Compound	Space group	Theory	ρ × λ (worst axis) [×10⁻¹⁶ Ω m²]
PdTeSe	P3m1	r²SCAN+rVV10	16.5